DFT results

* amorphous SiO2 with 4.1 OH per nm², etch step (*O)2SiF2 + HF(g) → (*O)SiF3 + *OH (HF breaking the Si-O back bond), at a site where one Si atom starts bonded to F at 1.58, F at 1.58, O at 1.59, O at 1.61 Å, 1.45 nm² cell: ωB97M-V//r²SCAN+rVV10 with a CCSD(T) cluster correction (remark: not checked against measurements; one patch of a glass that a learned potential made; one site of one small amorphous model; the surface is metastable, as it has a lower form) E_ads before reaction (negative = bound) -0.30 eV, reaction energy from the separated reactants to the product -0.27 eV
* otherwise chlorine-terminated Si(001)-2×1 surface, reaction AsH2C(CH3)3(g) → AsHC(CH3)3* + H* (dissociative adsorption) at the two atoms of one dimer (bare Si and bare Si), 2.36 nm² supercell: r²SCAN+rVV10 (remark: not checked against measurements) adsorption energy E_ads of the reactant (negative = exothermic) -1.78 eV, reaction energy relative to the separated reactants -2.58 eV